Computed values

hydroxylated anatase TiO2(001), with 4.7 terminal OH per nm², reaction O-H* + TiCl4 → O-TiCl3* + HCl (first ligand exchange), 1.28 nm² cell
functional: rev-vdW-DF2//r2SCAN+rVV10
remark: not checked against measurements
overall reaction energy at the best site found, separated reactants to separated products: -0.30 eV

gas-phase oxidative addition Rh(EtCp) + GeH4 → RhH(EtCp)(GeH3)
functional: PW6B95-D3(BJ)//ωB97X-D3(BJ)
remark: the same calculation in ωB97M-V missed its lab check on transition metals' reaction enthalpies; a species has a lower isomer
molar reaction enthalpy ΔrH at T = 298 K: -167.2 kJ mol⁻¹

slab model of the monoclinic ZrO2 (111) surface (P21/c, free-standing, 6 cation layers), bare, doped with 1 Si for Zr per 49 Å² cell, dopants in the middle layers
functional: r2SCAN+rVV10
remark: not checked against measurements
E_sol (α-cristobalite in, m-ZrO2 out): 2.079 eV per Si
magnitude of the dopant-induced change in the vacuum potential step across the slab: 0.42 eV

monoclinic ZrO2 [P21/c], Tc on Zr's site, charge +2, spin 1/2, about C1 symmetry, nucleus: Tc with 7 O at 1.81 to 2.34 Å, part of the defect and with the most spin
functional: PBEsol on HSE06 geometries
local spin population from Voronoi analysis: 0.698 electrons

orthorhombic Si2CN4 [Aea2], Mn at an interstitial site (Mn_i)
functional: r2SCAN with HSE06 band edges
remark: a lower state may be missing; less sure for a partly filled d or f shell; an unsure finite-size correction; the host's gap may be too narrow
(+2/+1) charge transition level above the VBM: 2.40 eV
(+2/+1) charge transition level below the CBM: 3.37 eV

α-Ga2O3 [R-3c], Mn at an interstitial site (Mn_i)
functional: r2SCAN
shortest Mn–O bond length, q = +4: 1.89 angstrom
shortest Mn–O bond length, q = +2: 2.08 angstrom
shortest Mn–O bond length, q = +1: 2.12 angstrom

Ca-doped polar orthorhombic Hf0.75Zr0.25O2 (Pca2₁) with Ca on 6.25% of cation sites and charge-compensating vacancies on 3.12% of O sites, stress-free, one quasi-random Hf23Zr7Ca2O62 cell, uniform polarization reversal through the tetragonal structure
functional: PBEsol
remark: the same calculation in r2SCAN+rVV10 missed its lab check; the tetragonal structure is distorted; real films switch at far lower fields
theoretical intrinsic coercivity from the steepest slope of the polarization-reversal path, forward: 13.0 MV/cm
backward intrinsic coercive field (maximum-slope estimate from the switching path): 9.6 MV/cm

otherwise hydrogen-terminated Si(111) surface, band of the symmetric Si-H stretch of SiH3 bonded to Si (one mode per cell) at the reacting site after the step Si2H6(g) → Si2H5* + H* (at two neighbouring top atoms (bare Si and bare Si)), 1.2 nm² cell
functional: rev-vdW-DF2
remark: the product may have lower forms
harmonic frequency: 2134 1/cm

reaction Mo((CH3)3CN)2(N(CH3)2)2* → Mo((CH3)3CN)2(CH3NCH2)(N(CH3)2)* + H* on Si-terminated tetragonal MoSi2(112) precovered with 19.4 Mo per nm², 1.65 nm² cell
functional: r2SCAN+rVV10//rev-vdW-DF2
remark: the same calculation in rev-vdW-DF2 missed its lab check on clean surfaces' barriers; the clean surface was searched harder than the layer; only an estimate, as no saddle converged
ΔEa,app (covered − clean), with gas-phase reference states: -4.66 eV

surface step CpAlH2(a) → CpAlH(a) + H(a) on a RhAl(110) slab terminated by both Al and Rh
functional: RPBE//rev-vdW-DF2
remark: an adsorbate's ring lies on the surface, and has nearly left its metal
activation energy from the adsorbed reactant: 0.06 eV

β-Si3N4(0001) at surface densities of 6.0 Cl nm⁻² and 6.0 NH nm⁻², etch step (*N)2SiCl2 + HF(g) → (*N)SiCl2F + *NH (HF breaking the Si-N back bond; once the site has reacted with 1 HCl; the site also has a dative bond to *NH2), 1.50 nm² cell
functional: r2SCAN+rVV10
remark: includes the relief of any strain from the step before; other bonds change too
zero-point energy correction to the reaction energy relative to the separated reactants: 0.11 eV

bare (110)-oriented RuAl surface, ordered monolayer of the carboxylic acid C7HF5O2 (R-COOH → RCOO* + ½ H2, R = pentafluorophenyl), 3.99 molecules per nm², 2 per cell
functional: rev-vdW-DF2
remark: r2SCAN+rVV10's magnetism here may be an artefact
avg. no. of bonds to substrate: 2 per molecule
average distance from the adsorbate's O to the surface Al atoms it is bonded to: 1.90 angstrom
average distance from the adsorbate's O to the surface Ru atoms it is bonded to: 2.13 angstrom

bare (100)-oriented TiC surface, ordered monolayer of the carboxylic acid C5H10O2 (R-COOH → RCOO* + ½ H2, R = butyl)
functional: BEEF-vdW on rev-vdW-DF2 geometries
remark: not checked against measurements; a small difference, which magnifies errors
differential reaction energy per molecule from 3.57 to 4.29 molecules/nm² (negative = favorable): -0.7 eV
differential reaction energy per molecule from 4.29 to 5.36 molecules/nm² (negative = favorable): -0.5 eV

rupture of the Si–N linkage of Si(OH)3–NHSiH3 (a molecular model of silicon nitride) on reaction with the F⁻ ion in water, 6 further explicit waters, etchant at 1 mol/L, associative path
functional: LC-ωPBE-D3(BJ)/SMD//B3LYP-D4
remark: this method missed its lab check; in ωB97M-V/SMD it lies below a neighboring minimum, so is no barrier from that side
ΔG‡ for H transfer via TS3 measured from the separated reactants at 25 °C: 38.0 kJ mol⁻¹
free energy of the Si–N bond-breaking transition state TS4 relative to the isolated reactants at 25 °C: 31.3 kJ mol⁻¹

bare buckled-dimer Ge(100)-p(2×2) surface, band of the Ge-N stretch of N bonded to two C and Ge (one mode per cell) at the reacting site after the step SiMe3(NMe2) → SiMe3* + NMe2*, 1.3 nm² cell
functional: rev-vdW-DF2
remark: not checked against measurements; the product may have lower forms
infrared intensity I⊥ (per cell, field perpendicular to the surface plane): 3.1 km/mol

amorphous In-Zn mixed oxide with a molar In-to-Zn ratio of 2:1, In atom (bonded to 5 O; 3.19 Å from the defect) at interstitial H (charge -1; as a hydroxyl; nearest metals Zn at 2.4 Å, In at 2.8 Å, In at 2.9 Å, In at 3.0 Å and In at 3.1 Å)
functional: LAK on r2SCAN geometries
remark: such values missed their lab check, which had only other elements; a learned potential made the glass; metals trap two of the electrons, and in HSE06 such forms are almost never as stable as charge +1
¹¹⁵In quadrupolar coupling constant C_Q: 120 MHz